Computed values

At the rev-vdW-DF2 level, SiF3 adsorbed on Rh(111) shows a shortest Si–Rh bond length between adsorbate and surface of 2.29 Å and a F–Si bond length in the adsorbate of 1.61 Å.